Simulation summary

Calculations on polar orthorhombic (Pca21) Hf0.5Zr0.5O2 with Ce on 3.12% of the cation sites (stress-free, one quasi-random Zr16Hf15CeO64 cell) with hybrid DFT (HSE06) yield a mean static relative permittivity at constant strain of 23.4, a low-frequency dielectric constant along [100], the long axis, at constant strain of 20.2, a static dielectric constant along b at fixed strain of 25.2 and a static dielectric constant along the polar c axis at fixed strain of 24.7.
Calculations on Ge replacing Si in alpha-quartz SiO2 (space group P3221, trigonal) (total magnetic moment 0 μB for q = 0 and 1 μB for q = -1) with DFT (r2SCAN) (remark: the same atoms are lower as another defect; one vibration describes it poorly; from an extrapolated curve; such barriers missed their lab check, and real ones can be far lower) yield an Eb,n (classical, CC diagram, q = 0 before capture) of 0.50 eV, a Marcus barrier for electron capture in charge state 0 of 0.47 eV and a Marcus activation energy for hole capture by the defect in charge state -1 of 1.18 eV.
With r2SCAN + a Boltzmann size-effect model, we obtain for Pd2Be (space group I4/mmm) ((101) top surface, current in that plane and perpendicular to [010], single crystal with fully diffuse surfaces) (remark: not checked against measurements; its bulk resistivity comes from a calculation that missed its lab check) a ρ(295 K) of a square wire, w = h = 5 nm of 26.4 μΩ cm, a ρ(295 K) of a square wire, w = h = 10 nm of 15.5 μΩ cm and a ρ(295 K) of a square wire, w = h = 20 nm of 9.97 μΩ cm.
With B2GP-PLYP-D3(BJ)//ωB97X-D3(BJ), we obtain for dissociative electron ionisation of an isolated Zn(O2CH)2 molecule into Zn(O2CH)⁺, neutral O2CH and 2 outgoing electrons (remark: not checked against measurements) an Eth (thermochemical, 0 K) of 12.90 eV.
With r2SCAN ΔSCF on r2SCAN+rVV10 geometries, we obtain for a Mo atom (in ClMoO2; bonded to 2 O and Cl, and to 2 O of the surface) of the adsorbed product of the step O-H* + MoO2Cl2 → O-MoO2Cl* + HCl on hydroxylated wurtzite ZnO(0001), with 5.6 bridging OH per nm² (coverage 0.92 per nm²) (remark: its lab check passed, but had no case like this; the slab has an unscreened polarization field; the slab's own field lowers the top's lines by roughly 0.2 eV against the substrate's; its calibration, in a metal, may not carry over; the product may have lower forms; less sure, as electrons probably drifted into a level that the hole pulls down; functionals disagree widely; less sure for a transition metal in a compound) a Mo 3d5/2 core-electron binding energy (CEBE) from the adsorbate-free substrate's vacuum level on a scale anchored to one measured line of 235.27 eV.
With r2SCAN-D4//ωB97X-D3(BJ), we obtain for the gas-phase dissociative electron attachment e⁻ + CuH(hfac) → CuH + hfac⁻ (hfac: hexafluoroacetylacetonato) (remark: not checked against measurements) an Eth (thermochemical, 0 K) of -0.89 eV.
With PBEsol ΔSCF on r2SCAN+rVV10 geometries, we obtain for an O atom (bonded to Ru, and to Ti of the surface; one of 4 alike) of intact adsorbed RuO4 on bare TiN(100) (coverage 0.86 per nm²) (remark: not checked against measurements; partly dissociated, with a bond stretched by over 18%) a BE(O 1s) + Φ(adsorbate-free surface) − BE(O 1s, O bonded to Ru in RuO4 gas) of -6.96 eV.
With TASK on r2SCAN geometries, we obtain for 3C-SiC (F-43m) with N on 3.7% of the C sites (1.8×10²¹ cm⁻³) (periodic array of neutral dopants, at the undoped r2SCAN lattice, no spin-orbit coupling) (remark: the same calculation in HSE06 missed its lab check) a rigid-band electron optical effective mass of the undoped host at equal carrier density of 0.356 m0 and an unscreened plasma energy of the undoped host in the rigid-band approximation at the same electron concentration of 2.63 eV.
With DFT (r2SCAN), we obtain for Cu replacing Hf in hafnium zirconium oxide (HfZrO4) (space group Pc, monoclinic) (polar o-phase, (001) planes stacked Hf/Zr/Hf/Zr, q = -3) an average net Bader charge of 2 oxygen atoms at a distance of 1.9 Å from the defect centre of -1.27 e, a Bader charge on a single O atom at 2.1 Å from the defect centre of -1.28 e, a Bader charge on a single O atom at 2.5 Å from the defect centre of -1.29 e, a Bader charge on a single O atom at 2.7 Å from the defect centre of -1.30 e, a Bader charge on a single O atom at 2.9 Å from the defect centre of -1.33 e and a Bader charge on a single Zr atom at 3.0 Å from the defect centre of 2.62 e.
Calculations on an In atom (bonded to 6 O; 3.91 Å from the defect) at interstitial H (charge +1; as a hydroxyl; nearest metals Zn at 2.4 Å, Zn at 2.5 Å, Zn at 2.6 Å, In at 2.7 Å and Zn at 2.9 Å) in amorphous form of InGaZnO4 with DFT (r2SCAN) (remark: not checked against measurements; a learned potential made the glass; includes a lasting rearrangement of the glass; without the cell's charged background, about 0.2 eV higher per unit of positive charge; with the core hole its sign may differ) yield an initial-state contribution to the In 1s binding energy shift from the average over In atoms in the defect-free film of -0.13 eV and an In 1s binding energy shift in the initial-state approximation, relative to the same atom without the defect of 0.10 eV.
With r2SCAN+rVV10, we obtain for the etch step (*Ge)(*Si)SiCl2 → the surface without it + SiCl2(g) (SiCl2 leaving; once the site has reacted with 1 HCl) on Si0.5Ge0.5(100)-(2×1) slab with every dimer atom bonded to a single Cl (1.22 nm² slab cell) (remark: this method missed its lab check on desorption; includes the strain of a crowded layer; one random arrangement of the alloy) a ΔEr for forming the separated products of 2.89 eV.
Calculations on the reaction cyclo[C(CH2CH3)CH2CH2CHCH]* → EtCpH* + H* on Rh(211) (EtCpH: 1-ethylcyclopentadiene) with rev-vdW-DF2 yield a length of the breaking C-H bond in the transition state of 1.47 Å, a modulus of the imaginary harmonic frequency of the transition structure on a rigid slab of 809 1/cm, a net Bader charge of the adsorbate at the transition state of -0.03 e and a zero-point vibrational energy correction to the forward reaction barrier of -0.14 eV.
With DFT (r2SCAN), we obtain for Pt2Ga3 (space group P-3m1) (r2SCAN structure) a ⟨vF⟩ of 9.46 ×10⁵ m/s.
With hybrid DFT (HSE06), we obtain for a substitutional O atom in c-Si (lowest-energy configuration for each charge state) a ΔEf (q = -1, EF = E_VBM) at a hydrostatic volume change ΔV/V0 = -1.5% of -117 meV, a ΔEf (q = -1, EF = E_VBM) at a hydrostatic volume change ΔV/V0 = +1.5% of 100 meV, a ΔEf at +2% biaxial strain in the (001) plane, lowest-energy defect orientation, q = -1, EF = E_VBM of -174 meV, an E_form(ε = -1%) − E_form(ε = 0), uniaxial σ ∥ [110], q = -1, EF = EV, lowest-energy orientation of -246 meV and an E_form(ε = +1%) − E_form(ε = 0), uniaxial σ ∥ [110], q = -1, EF = EV, lowest-energy orientation of -38 meV.
With ωB97M-V/C-PCM//B3LYP-D4, we obtain for Mo–O bond cleavage in MoO2(OH)-OMoO2OH (a cluster model of MoO3) by HF together with H3O⁺ in aqueous solution (3 extra explicit H2O, [preassociated etchant] = 1 M, via initial coordination of the entering group to the metal) (remark: this method missed its lab check; includes the metal's uptake of water; the metal may hold too few waters; forms with a further bridge, which can be much lower, were left out) a ΔG(separated reactants → reactant complex) at 25 °C of 54.8 kJ/mol, a G(first intermediate) − G(separated reactants) at 25 °C (intermediate with the bond intact and a new non-water group on the metal) of 1.6 kJ/mol, a ΔG‡(TS2, H transfer) measured from the separated reactants at 25 °C of 6.4 kJ/mol, a second-intermediate free energy referenced to the free reactants (bond not yet broken, entering group other than water bonded to the metal, 25 °C) of 6.1 kJ/mol and a free energy of the product complex with respect to the isolated reactants at 25 °C of 56.9 kJ/mol.
Calculations on N on O's site in a stack of orthorhombic Hf0.5Zr0.5O2 between W(001) electrodes with 6.0 more O per nm² (electrode termination layer at interface 1, bonded to 1 W and 2 Zr atoms, sheet density 7.5×10¹³/cm²) with hybrid DFT (HSE06) (remark: one site in one model; the defect moves or rebonds away from this site; includes another atom's leaving its site) yield a net atomic charge of N from Bader analysis of -1.52 e.
With DFT (r2SCAN), we obtain for an In atom (neighbours O at 2.12, 2.12, 2.13 and 2.24 Å; nearest metal Zn at 3.02 Å; 2.12 Å from the defect) with the most spin in its sphere at an O vacancy (charge +1; the missing O was bonded to 4 In; nearest metals In at 2.1 Å, In at 2.3 Å, In at 2.4 Å, In at 2.4 Å and Zn at 3.3 Å) in amorphous In-Zn oxide (In:Zn = 1:1) (remark: a learned potential made the glass; it may ionize in a larger cell; this form is never the stable one in HSE06) a s-projected atomic spin population (PAW sphere) of 0.058 electrons, a p-orbital spin population in the atom's PAW sphere of 0.034 electrons and a d spin density integrated over the atom's PAW sphere of 0.004 electrons.
Calculations on Mo replacing Si in 3C-SiC (space group F-43m, cubic) (charge q = 0, 2S = 2, n_def = 1×10²⁰ cm⁻³) with HSE06 (partly with r2SCAN force constants) + T-matrix and Boltzmann transport (remark: the same calculation in r2SCAN missed its lab check; leaves out scattering by the defect's spin or reorientation; may not be converged in the phonon mesh; from a small supercell, whose images affect the defect strongly) yield a lattice thermal conductivity κL at 200 K of 298 W/mK, a lattice thermal conductivity κL at 400 K of 180 W/mK and a lattice thermal conductivity κL at 600 K of 130 W/mK.
With optB88-vdW//rev-vdW-DF2, we obtain for RhH(PF3) adsorbate on Si-terminated RhSi(011) with the MnP structure (lattice axes b < a < c) (remark: the same calculation in rev-vdW-DF2 missed its lab check) a formation energy (reference phases: Rh(s), HF(g), PH3(g), H2(g)) of -3.17 eV.
With r2SCAN on HSE06 geometries, we obtain for Ni in an interstitial position in monoclinic HfO2 (space group P21/c, monoclinic) (charge +1, spin 1/2, about Ci symmetry, nucleus: Hf with 7 O at 2.03 to 2.28 Å, 4.72 Å from the atom with the most spin, mean of 2 alike) (remark: hardly checked against measurements for such a metal; the isotropic part lacks core polarization) a ¹⁷⁷Hf isotropic hyperfine parameter a_iso of -1.47 MHz and an axial part (A∥ − A_iso)/2 of the ¹⁷⁷Hf hyperfine tensor of -0.01 MHz.
With RPBE on r2SCAN+rVV10 geometries, we obtain for a tetragonal P4mm PbTiO3(001) ferroelectric capacitor with Pt(001) electrodes under short-circuit boundary conditions (9 cation planes thick, ending in PbO, fcc Pt strained to fit the film, abrupt single-domain model) (remark: not checked against measurements; the film is so thin that its interfaces distort its middle) an out-of-plane internal field E_int in the film (positive if parallel to the polarization) of -1.6 MV/cm.
With r2SCAN-D4//rev-vdW-DF2, we obtain for solid Co(C5Me5)2 (molecular crystal, space group Cmce, 2 formula units per primitive cell) (remark: the same calculation in rev-vdW-DF2 missed its lab check on differences between like compounds; the crystal has an imaginary mode) a sublimation energy excluding zero-point and thermal contributions of 103.5 kJ/mol, a sublimation enthalpy ΔH_sub at 298 K of 98.6 kJ/mol and a D4 dispersion contribution to the static sublimation energy of 70.1 kJ/mol.
Calculations on a free-standing (010) slab of polar orthorhombic (Pca21) ZrO2 with 6 cation layers (c-axis polarization, 2 H2O added to each side of the slab, in-plane cell area 27 Å²) with r2SCAN+rVV10 (remark: not checked against measurements) yield an avg. bond length (cation layer no. 1 from the surface, top/bottom avg.) of 2.139 Å, an avg. bond length (cation layer no. 2 from the surface, top/bottom avg.) of 2.150 Å and an avg. bond length (cation layer no. 3 from the surface, top/bottom avg.) of 2.150 Å.
With RPBE on r2SCAN+rVV10 geometries, we obtain for a tetragonal P4mm BaTiO3(001) ferroelectric capacitor with Pt(001) electrodes under short-circuit boundary conditions (25 cation planes thick, ending in TiO2, fcc Pt strained to fit the film, abrupt single-domain model) (remark: the same calculation in r2SCAN+rVV10 missed its lab check; carriers spilled into the film in r2SCAN+rVV10, so barriers and fields reflect a pinned band edge, not the interface; includes any change in the interface's bonding) an n-type Schottky barrier for P away from the electrode relative to P toward it of 0.52 eV.
With PBEsol on rescaled r2SCAN geometries, we obtain for a self-supporting film (orientation (0001), thickness 0.72 nm) of tantalum nitride (TaN) (space group P-6m2, hexagonal) (5 atomic layers, Ta-terminated on both sides, ordered N adlayer of 6.7 atoms/nm² on the top surface, T = 300 K, transport along [11-20]) (remark: not checked against measurements; for the clean film: functionals differ widely on its moments) a ballistic conductance relative to the clean film along the same crystal direction of 0.885.
With DFT (PBEsol), we obtain for the band of the bend of NH bonded to two Si (mixed with the antisymmetric Si-N stretch of NH bonded to two Si; the higher in wavenumber of 2 such; 4 modes per cell) on amorphous Si3N4 with 4.3 F and 4.3 NH per nm² (1.2 nm² per periodic cell) (remark: such values missed their lab check in r2SCAN+rVV10; one small patch, and a learned potential made the glass) an intensity-weighted average harmonic wavenumber of 1062 1/cm.
With a collision-limit estimate on ωB97M(2)//PBE0-D3(BJ), we obtain for the gas-phase reaction Ir(EtCp)(chd) → Ir(chd) + EtCp (chd: 1,3-cyclohexadiene) (remark: not checked against measurements) a log₁₀ of the upper-bound high-pressure-limit rate coefficient in s⁻¹ at 200 °C of -40.5, a log₁₀ of the upper-bound high-pressure-limit rate coefficient in s⁻¹ at 300 °C of -29.7 and a log₁₀ of the upper-bound high-pressure-limit rate coefficient in s⁻¹ at 400 °C of -22.1.
Calculations on the gas-phase ion-pair formation e⁻ + iPr-amd → CH3CHNC(CH3)NCH(CH3)2⁺ + CH3⁻ + e⁻ (parent molecule: the neutral radical of the N,N'-diisopropylacetamidinato ligand) with ωB97M-V//ωB97X-D3(BJ) (remark: not checked against measurements) yield an Eth (thermochemical, 0 K) of 9.05 eV.
Calculations on the aqueous cleavage of the Si-N bond of Si(NH2)3-NHSiF3 (a cluster model of silicon nitride) by F⁻ (3 further explicit waters, etchant at 1 mol/L, associative path) with ωB97M-V/SMD//B3LYP-D4 (remark: this method missed its lab check) yield a ΔG(separated reactants → reactant complex) at 25 °C of 25.4 kJ/mol, a Gibbs free energy change at 25 °C from the separated reactants to transition state 1 (Si-F bond-forming step) of 52.8 kJ/mol, a ΔG(separated reactants → intermediate adduct) at 25 °C of 39.7 kJ/mol, a G_rel(TS2) at 25 °C (Si–N bond rupture, isolated reactants = 0) of 79.1 kJ/mol and a free energy of the product complex with respect to the isolated reactants at 25 °C of 20.4 kJ/mol.
With r2SCAN+rVV10, we obtain for w-AlN:Yb with Yb at 16.7% of cation sites (zero pressure, one Al40Yb8N48 SQS) a ρ of 4.806 g/cm³, an ω_eff,⊥ of the polar phonons (⊥ c) of 619 1/cm and an effective polar phonon frequency for E ∥ c of 535 1/cm.
Calculations on an O atom (bonded to 2 In and 2 Zn; 3.97 Å from the defect) at an O vacancy holding one H (charge -1; as H on metal; the missing O was bonded to 1 In and 3 Zn; nearest metals In at 1.9 Å, Zn at 1.9 Å, Zn at 2.3 Å, Zn at 2.4 Å and Zn at 3.6 Å) in amorphous oxide of In and Zn in the atomic ratio 1:2 with DFT (r2SCAN) (remark: not checked against measurements; a learned potential made the glass; it may ionize in a larger cell; metals trap two of the electrons, and in HSE06 such forms are almost never as stable as charge +1; without the cell's charged background, about 0.2 eV higher per unit of positive charge; with the core hole its sign may differ) yield an initial-state contribution to the O 1s binding energy shift from the average over O atoms in the defect-free film of -0.24 eV and an O 1s binding energy shift in the initial-state approximation, relative to the same atom without the defect of 0.05 eV.
With hybrid DFT (HSE06), we obtain for an O vacancy with added 2 H near the interface of amorphous Al2O3 on amorphous InGaZn4O7 (6.4 Å into the amorphous InGaZn4O7 from interface 1) (remark: one site in one model; a lower structure may be missing; the passivant doesn't stay bonded at the defect; a nearby site is lower; a lower state of another sort isn't counted; includes a wider rearrangement of the stack; not checked against measurements) a passivation energy gain relative to 2 free H atoms (positive = bound), for charge +2 both with and without the added atoms of 6.37 eV.